Computed values

Q: What does AM05 give for a neutral vacant La site (Va_La) in Al4NiLaGe2 [R-3m] (pure-element reservoirs, 32-atom supercell) (remark: doubtful: it includes the strain energy of another functional's geometry)?
A: The E_form is 4.08 eV.